ScTiSn [P4/nmm]
functional: r2SCAN meta-GGA
ΔH<sub>f</sub>: -0.59 eV/atom